DFT results

B5Al3PSb7 (Pmm2) (-2.4% uniaxial strain along [100]) was studied in r2SCAN+D3(BJ), where its DOS within ~0.4 eV of EF equals 0.083 states/eV per atom.